DFT results

| crystal | system | method | remark | ¹⁷O QCC (C_Q) [MHz] |
|---|---|---|---|---|
| a-InGaZnO₄ obtained at a quenching rate of 270 K ps⁻¹ | O atom (bonded to 2 In and 2 Zn; 2.77 Å from the defect) at an O vacancy holding one H (charge -1; as H on metal; the missing O was bonded to 2 In, 1 Ga and 1 Zn; nearest metals Zn at 1.8 Å, In at 1.8 Å, Ga at 1.9 Å, In at 2.7 Å and Ga at 3.3 Å) | LAK on r2SCAN geometries | such values missed their lab check; a learned potential made the glass; it may ionize in a larger cell; metals trap two of the electrons, and in HSE06 such forms are almost never as stable as charge +1; includes a lasting rearrangement of the glass | -3.66 |